Formula  Symmetry  Case  Functional  Remark  Result
Tb₃ONSe₂  C2/m  oxygen on the selenium site, 4i position, fractional coordinates 0.21, 0, 0.15  r²SCAN with HSE06 band edges  -  unpaired-spin count for q = +1 1; unpaired-spin count for q = 0 0.00
ordered Mg₀.₂₅Cd₀.₇₅Se  P4̄3m  interstitial selenium  r²SCAN+rVV10 with HSE06 band edges  -  unpaired-spin count for q = +2 0.00; unpaired-spin count for q = +1 1; unpaired-spin count for q = 0 0.00
La3CuSiSe7  P63  La on Cu's site  r²SCAN+rVV10 with HSE06 band edges  further charges may be stable  unpaired-spin count for q = +2 0.00; unpaired-spin count for q = +1 1
Cd₂ZnS₃  Imm2  interstitial sulfur  r²SCAN with HSE06 band edges  -  unpaired-spin count for q = +2 0.00; unpaired-spin count for q = +1 1; unpaired-spin count for q = 0 0.00
ordered BaSe₀.₂₅S₀.₇₅  Cmmm  interstitial selenium  r²SCAN+rVV10 with HSE06 band edges  -  unpaired-spin count for q = +2 0.00; unpaired-spin count for q = +1 1; unpaired-spin count for q = 0 0.00; unpaired-spin count for q = -2 0.00
La₂ZnPdO₆  P2₁/c  zinc-site lithium  r²SCAN with HSE06 band edges  further charges may be stable  unpaired-spin count for q = 0 1; unpaired-spin count for q = -1 0.00
Na3AgO2  Ibam  interstitial O  r²SCAN with HSE06 band edges  further charges may be stable  unpaired-spin count for q = 0 0.00; unpaired-spin count for q = -1 1
ZnGa₂GeN₄  I4̄2m  gallium-site magnesium  r²SCAN with HSE06 band edges  further charges may be stable  unpaired-spin count for q = 0 1; unpaired-spin count for q = -1 0.00
InAl3As4  P-43m  Mg on Al's site  r²SCAN with HSE06 band edges  -  unpaired-spin count for q = 0 1; unpaired-spin count for q = -1 0.00
ordered Mg₀.₂₅Hg₀.₇₅Se  P4̄3m  selenium on the mercury site  r²SCAN+rVV10 with HSE06 band edges  -  unpaired-spin count for q = +2 0.00; unpaired-spin count for q = +1 1; unpaired-spin count for q = 0 0.00
Cs₂LiScCl₆  R3̄m  chlorine-site oxygen, site multiplicity 18, Wyckoff letter h, frac. coords 0.16 0.84 0.04  r²SCAN+rVV10 with HSE06 band edges  -  unpaired-spin count for q = +1 0.00; unpaired-spin count for q = 0 1; unpaired-spin count for q = -1 0.00
wurtzite InP  P6₃mc  interstitial phosphorus  r²SCAN+rVV10 with HSE06 band edges  further charges may be stable  unpaired-spin count for q = +3 0.00; unpaired-spin count for q = +1 0.00; unpaired-spin count for q = 0 1; unpaired-spin count for q = -1 0.00
TlDySe₂  R3̄m  thallium on the selenium site  r²SCAN+rVV10 with HSE06 band edges  further charges may be stable  unpaired-spin count for q = +3 0.00; unpaired-spin count for q = +2 1; unpaired-spin count for q = +1 2; unpaired-spin count for q = 0 3; unpaired-spin count for q = -1 2; unpaired-spin count for q = -2 1
AcSF  P4/nmm  vacant fluorine site  r²SCAN with HSE06 band edges  -  unpaired-spin count for q = +1 0.00; unpaired-spin count for q = 0 1
chalcopyrite CdSiP₂  -  vacant cadmium site  r²SCAN with HSE06 band edges  further charges may be stable  unpaired-spin count for q = +2 0.00; unpaired-spin count for q = -1 1; unpaired-spin count for q = -2 0.00
Bi₂Si₃O₉  P6₃/m  oxygen-site nitrogen, 12i position, fractional coordinates 0.08, 0.66, 0.61  r²SCAN with HSE06 band edges  -  unpaired-spin count for q = +1 2; unpaired-spin count for q = 0 1; unpaired-spin count for q = -1 0.00
Ca₄Al₂Si₂O₁₁  C2  aluminum on the calcium site, Wyck. 4c, x/a = 0.24, y/b = 0.51, z/c = 0.22  r²SCAN with HSE06 band edges  -  unpaired-spin count for q = +1 0.00; unpaired-spin count for q = 0 1; unpaired-spin count for q = -1 0.00
Sr₂Sc₂(B₂O₅)(BO₃)₂  P1̄  oxygen-site nitrogen, crystallographic site 1a located at 0, 0, 0  r²SCAN with HSE06 band edges  further charges may be stable  unpaired-spin count for q = 0 1; unpaired-spin count for q = -1 0.00
ZnSe₂O₅  Pbcn  oxygen-site nitrogen, Wyck. 4c, x/a = 0, y/b = 0.43, z/c = 0.25  r²SCAN with HSE06 band edges  -  unpaired-spin count for q = +3 0.00; unpaired-spin count for q = +1 0.00; unpaired-spin count for q = 0 1; unpaired-spin count for q = -1 0.00
AuGeAs  C2  Ge vacancy  r²SCAN with HSE06 band edges  further charges may be stable  unpaired-spin count for q = 0 0.00; unpaired-spin count for q = -1 1
YCuS₂  Pnma  yttrium on the copper site  r²SCAN with HSE06 band edges  -  unpaired-spin count for q = +2 0.00; unpaired-spin count for q = +1 1; unpaired-spin count for q = 0 2; unpaired-spin count for q = -1 3
aragonite-type SrCO₃  -  oxygen-site chlorine, Wyck. 4c, x/a = 0.1, y/b = 0.25, z/c = 0.59  r²SCAN with HSE06 band edges  -  unpaired-spin count for q = +1 0.00; unpaired-spin count for q = 0 1; unpaired-spin count for q = -1 0.00
Sr₃W₂O₉  C2/c  tungsten-site vanadium  r²SCAN with HSE06 band edges  further charges may be stable  unpaired-spin count for q = +3 0.00; unpaired-spin count for q = +2 1; unpaired-spin count for q = +1 0.00; unpaired-spin count for q = -1 0.00; unpaired-spin count for q = -2 1
HoAsO₄  I4₁/amd  vacant arsenic site  r²SCAN with HSE06 band edges  -  unpaired-spin count for q = -3 0.00; unpaired-spin count for q = -4 1; unpaired-spin count for q = -5 0.00